DFT results

(010)-oriented Ba₂Ir₅B₄ surface (Fmmm) / r2SCAN / surface energy: 1.07 J m⁻²
Ca₅Zn₃ (I4/mcm) / r2SCAN / maximum atomic magnetic moment μ_max: 0.19 μ_B / J_s: 0.02 T / absolute spin polarisation at the Fermi level: 5 % / E(lowest non-FM order) − E(FM): 10 meV per magnetic atom
VReOF₅·4H₂O (P2₁) / r2SCAN+U+rVV10 / maximum atomic magnetic moment μ_max: 1.60 μ_B / J_s: 0.00 T / E(lowest non-FM order) − E(FM): -1 meV per magnetic atom
ThRhSb (F-43m) / HSE06 / computed lowest direct bandgap: 1.65 eV